r2SCAN molecular dynamics predicts that the recoil ejection of HfCl4 from the surface of reconstruction of clean monoclinic HfO2(001) in which 2 Cl were then put in place of O at 5.7 per nm² (collective outward surface-normal recoil of 6.713 eV on HfCl4 with its co-shared ligands, 2 Hf-O and 3 Cl-Hf substrate bonds, Hf 2.26 Å below the highest atom, 1.06 nm² cell, 0 K, one trajectory) (remark: may be off, as the trajectory didn't conserve energy well) has an E_kin,⊥(HfCl4) at t = 29.04 fs of 4.71 eV, an E_kin,⊥(HfCl4) at t = 62.04 fs of 2.58 eV, an E_kin,⊥(HfCl4) at t = 110.04 fs of 1.21 eV, an E_kin,⊥(HfCl4) at t = 188.04 fs of 0.33 eV, an E_kin,⊥(HfCl4) at t = 566.03 fs of 0.05 eV and an E_kin,⊥(HfCl4) at t = 707.02 fs of 0.36 eV.
PBEsol ΔSCF on r2SCAN+rVV10 geometries predicts that a C atom (in C8H19HfN2O2; bonded to 3 H and C; C-C 1.49 Å) of the adsorbed product of the step O-Hf(NEtMe)3* + AcOH → O-Hf(NEtMe)2(OAc)* + HNEtMe (earlier: Hf(NEtMe)4 binds at O-H and loses NEtMe as HNEtMe) on α-cristobalite SiO2(101) with 4.9 single silanols per nm² (coverage 0.61 per nm²) (remark: its lab check passed, but had no case like this; the product may have lower forms) has a C 1s core-level binding energy (CLBE, from the surface's pre-adsorption vacuum level, aligned to one measured peak) of 291.03 eV.
DD-PBE0 on HSE06 geometries predicts that a chromium interstitial defect next to a substitutional gold dopant in Si (charge -1, spin 2, about Cs symmetry, nucleus: Cr with 9 Si at 2.48 to 2.80 Å and 1 Au at 2.59 Å, part of the defect and with the most spin) (remark: transition-metal guests' couplings missed their lab check; sensitive to the k-mesh; rough, as it's sensitive to the k-mesh; the orbital term is left out, and may be large) has a ⁵³Cr isotropic hyperfine parameter a of 7.15 MHz and a ⁵³Cr dipolar hyperfine coupling A_dip (A∥ = A_iso + 2A_dip) of -1.22 MHz.